Within HSE06 ΔSCF on r²SCAN+rVV10 geometries, a surface Hf atom (bonded to 6 O, and to O of the adsorbate; 1.6 Å below the adsorbate-free surface's top heavy atom; one of 2 alike) beside intact adsorbed SiPh(OMe)3 on (-111)-oriented monoclinic HfO2 after surface hydroxylation (2.3 × 10¹⁴ terminal and 2.3 × 10¹⁴ bridging OH groups/cm²) (coverage = 0.76/nm2) (remark: its lab check passed, but had no case like this; less sure for a transition metal in a compound) is found to have a XPS chemical shift of Hf 4f7/2 from the substrate component of 0.17 eV.